Simulation summary

MgBe2P2 (space group P-3m1, no. 164), -1.6% uniaxial strain along [11-20] by LDA -> lowest q = 0 optical phonon frequency ν_opt (minus sign if imaginary) 162.3 cm⁻¹, orientationally averaged electronic relative permittivity εr,∞ 9.706, direction-averaged n(0) 3.115
TaSi2CGe2 (space group P3m1, no. 156) by MACE-MPA-0 (machine-learned potential) -> cell volume per atom 17.8 Å^3/atom
YCdSn2 (space group Amm2) by PBE -> cell volume per atom 27.8 Å^3/atom
ordered Si0.5Ge0.125Sn0.375 (space group Cmm2, no. 35) by GFN1-xTB (tight binding) (remark: without LO-TO splitting) -> highest Γ-point phonon frequency 461 cm⁻¹